Computed values

Compound & Space group & Case & Theory & Remark & Result \\
\hline
CrTiCSi & No. 160 & - & r2SCAN & - & mean atomic volume 11.9 Å^3/atom \\
ReTiS4 & No. 187 & lattice fixed to that of WReS4 & r2SCAN+D3(BJ) & - & net spin moment 0.12 μB/atom \\
CaMgCo2Al8 & Cmmm & - & PET-OMat-S (machine-learned potential) & - & min. optical phonon freq. at Γ (imag. as negative) 73.70 cm-1 \\
In3AlSbN3 & Pmm2 & - & PET-MAD-S 1.6 (machine-learned potential) & without LO-TO splitting & highest optical phonon frequency at Γ 583 cm-1 \\
Sn2HfSiO8 & No. 65 & +1.5% (001) biaxial strain & revTPSS & - & calculated minimum direct band gap 1.994 eV \\
MoWO6 & - & sheet, uniaxial Δa/a0 = +2.4%, with a the shortest lattice vector & PW91 & doubtful & ionization potential (IP) 7.92 eV \\
SiSSe & P3m1 & - & PBE+D3(BJ) & - & second-order elastic constant C13 9.03 GPa; second-order elastic constant C33 37.73 GPa; second-order elastic constant C44 12.25 GPa; Poisson's ratio νH in the Hill approximation 0.213 \\
ScInGa2O6 & R3 & +1.5% biaxial strain in the (0001) plane, other dimensions held & HSEsol & - & calculated minimum direct band gap 4.265 eV \\
NbPb2ScO6 & No. 25 & +1.5% strain along [010], no Poisson relaxation & r2SCAN & - & mean NN distance 2.045 Å; shortest O nearest-neighbour distance 1.812 Å; distance from oxygen to the furthest atom in its first coordination sphere 2.283 Å \\
Mo3NbS7Se & No. 156 & pressurized to 8 GPa & LDA & - & DOS near EF (about ±0.4 eV) 0.194 states/eV per atom \\
AlIn3As4 & No. 47 & - & rSCAN & doubtful: it includes the strain energy of another functional's geometry & formation energy per atom 0.07 eV atom⁻¹ \\
Sn2Cu3Co3 & No. 166 & - & MACE-MPA-0 (machine-learned potential) & - & second-order elastic constant C44 33.15 GPa; Poisson's ratio νH in the Hill approximation 0.397; polycrystalline longitudinal sound velocity 4.557 km s⁻¹; polycrystalline transverse sound velocity 1.887 km s⁻¹; θD from elastic constants 267.3 K \\
Ni3Pt3CoMn & No. 115 & -1.5% (001) biaxial strain & PBEsol & - & calculated energy gap 0.00 eV \\
AlGa7Pt4 & No. 38 & - & PET-OMat-S (machine-learned potential) & - & mean atomic volume 18.0 Å^3/atom \\
Zn3CdTe4 & No. 215 & - & Stillinger-Weber (force field) & - & incompressibility 54 GPa \\
AlIn3B2As6 & No. 8 & pressurized to 2.5 GPa & r2SCAN & - & a-axis length 14.87 Å; lattice constant b 3.861 Å; unit cell dimension c 9.300 Å; D_calc 5.454 g cm⁻³; mean NN distance 2.263 Å; mean first-shell distance ⟨R⟩ for the As site 2.192 Å \\
Ga2Ni2Bi2O9 & No. 55 & - & PBE+U & - & a-axis length 7.909 Å; lattice constant b 8.545 Å; unit cell dimension c 5.902 Å \\
SnSi3O8 & No. 10 & -0.75% uniaxial strain parallel to [001] & rigid-ion Morse (force field) & - & strain energy 0.529 meV per atom; uniaxial stress σ (positive in tension) -2.468 GPa \\
SnTiBa2O6 & No. 38 & +2.4% uniaxial strain parallel to [100] & WC & - & directionally averaged hole effective mass (harmonic mean) 1.084 m0 \\
Ta4SrEu3O14 & No. 71 & - & PBE+U & - & mean atomic volume 14.1 Å^3/atom \\
nitratine (NaNO3) & No. 167 & -1.5% (11-20) biaxial strain & PBE & doubtful: the differences between the cells may be largely numerical noise or rounding & electron effective mass 2.47 m0 \\
wurtzite InN & No. 186 & - & r2SCAN & - & min. optical phonon freq. at Γ (imag. as negative) 87.06 cm-1 \\
AlInSb2 & No. 160 & - & PBEsol+D3 & - & mean atomic volume 31.7 Å^3/atom \\
Sr2ZrRuO6 & P4/mmm & - & HSE06 & not the ground state & net spin moment 0.21 μB/atom \\
CrZrHfN3 & No. 156 & - & PET-OMat-S (machine-learned potential) & - & second-order elastic constant C44 156.7 GPa; Poisson's ratio νH in the Hill approximation 0.241; polycrystalline longitudinal sound velocity 6.538 km s⁻¹; polycrystalline transverse sound velocity 3.820 km s⁻¹; θD from elastic constants 570.5 K \\
TiZrBa2O6 & No. 99 & - & PBE & - & a-axis length 4.140 Å; unit cell dimension c 8.228 Å; D_calc 6.003 g cm⁻³; mean NN distance 2.189 Å \\
GaMg4Ni5 & No. 83 & - & PET-OMat-S (machine-learned potential) & without LO-TO splitting & highest optical phonon frequency at Γ 325 cm-1 \\
Ni4Co8As4P & No. 87 & - & PBE & - & formation energy per atom -0.24 eV atom⁻¹ \\
Ag3CoV3O8 & No. 2 & - & PBE+U & - & mean atomic volume 13.5 Å^3/atom \\
TlAgTiMg & No. 216 & - & PET-OMat-S (machine-learned potential) & - & incompressibility 71 GPa \\
Mg2STe & No. 160 & - & PBE & - & incompressibility 42 GPa \\
fluorite-type CoSi2 & - & +2% uniaxial strain parallel to [111] & LDA & - & DOS near EF (about ±0.2 eV) 0.339 states/eV per atom; ⟨vF⟩ 7.476 10⁵ m/s; strain energy 3.453 meV per atom; uniaxial stress σ (positive in tension) 4.621 GPa \\